Computed values

With RPBE, we obtain for Re at the Mo(110)/β-Si3N4(0001) coincidence interface (solute coverage 1 atom per 1.05 nm², 15:2 coincidence cell, 19.5° rotation, Si3N4 strained 3.6% and 1.5%) (remark: not checked against measurements; an idealized interface, with no sites tried inside the Si3N4) a ΔE_seg for the most stable segregation site, bulk Mo substitutional reference (negative = attractive) of -0.42 eV. With r2SCAN meta-GGA, we obtain for Si segregant at the Ta-terminated Mo(110)/WC-type TaN(0001) coincidence interface (solute coverage 1 atom per 1.05 nm², 15:14 coincidence cell, 0.4° rotation, TaN strained 1.4% and -0.7%) (remark: not checked against measurements; an idealized interface, with no sites tried inside the TaN) a ΔE_seg for the most stable segregation site, bulk Mo substitutional reference (negative = attractive) of -0.39 eV. With r2SCAN meta-GGA, we obtain for Pt at the Σ5 (310)[001] symmetric tilt grain boundary in bcc Mo (substituting for Mo 2.1 Å from the boundary plane, one solute atom per 0.78 nm²) (remark: this method missed its lab check) an energy of the segregated solute minus that of the solute on a substitutional site in bulk Mo of -0.72 eV. With RPBE, we obtain for Ru at the coincidence interface of Mo(110) with TiN(001) (one solute atom per 0.84 nm², matched at 12:10 surface cells, rotated by 26.2°, TiN strained by -1.9% and -4.1%) (remark: not checked against measurements; an idealized interface, with no sites tried inside the TiN) a ΔE_seg for the most stable segregation site, bulk Mo substitutional reference (negative = attractive) of -0.80 eV.